{"compound": "Zn2InGaCl6", "space_group": "C2/c", "method": "r2SCAN+rVV10", "magnitude of the In quadrupole coupling constant [MHz]": 8.09, "highest nuclear quadrupole resonance frequency of indium [MHz]": 1.32, "Ga-site V_zz [×10²¹ V/m²]": 1.22, "electric field gradient asymmetry η at the gallium nucleus": 0.34, "magnitude of the Ga quadrupole coupling constant [MHz]": 5.04, "highest nuclear quadrupole resonance frequency of gallium [MHz]": 2.57}
{"compound": "trigonal Ti2MnTe6", "space_group": "P-3m1", "method": "r2SCAN+rVV10", "remark": "metallic, and in good metals electrons carry most of the heat", "B/G ratio": 1.86, "longitudinal sound velocity v_L [km s⁻¹]": 2.87, "v_t [km s⁻¹]": 1.61, "average elastic wave velocity v_m [km s⁻¹]": 1.79, "Debye temperature T_D [K]": 177, "glass limit of κ_lat [W/m-K]": 0.37}